DFT results

Crystal & Space group & System & Functional & Remark & Result & experiment \\
\hline
Pt₆In & R3̄ & - & HSEsol & - & density of states within about 0.2 eV of the Fermi level 0.582 states/eV per atom & - \\
Ni₂CuIn & Fm3̄m & - & LDA & - & density of states within about 0.2 eV of the Fermi level 0.573 states/eV per atom; mean Fermi velocity 5.270 10⁵ m/s & - \\
BaPdZn₃ & Pm3̄m & - & OFR2 & - & density of states within about 0.2 eV of the Fermi level 0.503 states/eV per atom & - \\
W & Pm-3n & -1% uniaxial strain along [110] & LDA & doubtful & density of states within about 0.2 eV of the Fermi level 0.372 states/eV per atom & - \\
TiPt₂CoGe₂ & P6̄m2 & - & r2SCAN & - & density of states within about 0.2 eV of the Fermi level 0.599 states/eV per atom; spin polarisation near the Fermi level -9.78 %; largest spin moment on one atom 1.670 μB & - \\
CdFeRh4Al2 & P4/mmm & - & PBEsol & - & density of states within about 0.2 eV of the Fermi level 0.234 states/eV per atom; spin polarisation near the Fermi level -13.76 %; shear modulus (Hill average) 91.30 GPa; Young's modulus (Hill average) 238.3 GPa; elastic constant C11 334.2 GPa; elastic constant C12 120.7 GPa & - \\
TiCoPtZn & F4̄3m & in the unit cell of TiCoNiZn & LDA & - & density of states within about 0.2 eV of the Fermi level 0.801 states/eV per atom; mean Fermi velocity 2.814 10⁵ m/s; largest spin moment on one atom 0.000 μB & - \\
Nb3Sb2 & R-3m & at 1 GPa & LDA+SOC & - & density of states within about 0.2 eV of the Fermi level 0.686 states/eV per atom & - \\
Ru₄CoAu₄ & I4/mmm & (100)-plane biaxial strain: -3.6% & PBEsol+SOC & - & density of states within about 0.2 eV of the Fermi level 1.149 states/eV per atom; largest spin moment on one atom 1.789 μB; largest orbital moment on one atom, in size 0.100 μB & - \\
ScCr₄C₄ & I4/m & under uniaxial strain of +1% in the [110] direction, other dimensions fixed & PBEsol & - & density of states within about 0.2 eV of the Fermi level 0.755 states/eV per atom; energy relative to the unstrained cell 0.747 meV/atom; uniaxial stress, positive in tension 3.266 GPa & - \\
HfSn₂ & Cmcm & - & optB88-vdW & doubtful & density of states within about 0.2 eV of the Fermi level 0.353 states/eV per atom & - \\
NbNi₄ & I4/m & - & HISS+SOC & - & density of states within about 0.2 eV of the Fermi level 0.516 states/eV per atom & - \\
Fe2Co5Ni2Si & P4/mmm & - & LDA & - & density of states within about 0.2 eV of the Fermi level 1.821 states/eV per atom & - \\
Rh₃NiAl₆ & Amm2 & - & PBEsol & - & density of states within about 0.2 eV of the Fermi level 0.447 states/eV per atom & - \\
Ta₅C₃P₂ & R3̄m & - & r2SCAN & - & density of states within about 0.2 eV of the Fermi level 0.254 states/eV per atom & - \\
CoPd₃ & Cmmm & - & HSE06 & - & density of states within about 0.2 eV of the Fermi level 0.427 states/eV per atom; spin polarisation near the Fermi level -44.16 %; shear modulus (Hill average) 57.00 GPa; Young's modulus (Hill average) 152.0 GPa; largest spin moment on one atom 2.612 μB; Poisson's ratio (Hill average) 0.334 & CoPd3 (phase not stated): ordered moment = 1.92 μB (for Co, neutron diffraction) \\